First-principles data

According to HSE06, monoclinic Cu2ZnSi2 (C2/m, no. 12) (biaxial ε∥ = -1%, (001) plane) (remark: doubtful) has an E(ε) − E(0) of 1.670 meV per atom.
At the rev-vdW-DF2 level, monoclinic MgV2O2F8 (C2/m, no. 12) (+2% (001) biaxial strain, out-of-plane dimension fixed) shows an E(ε) − E(0) of 1.715 meV per atom and an average in-plane stress (tensile positive) of 1.614 GPa.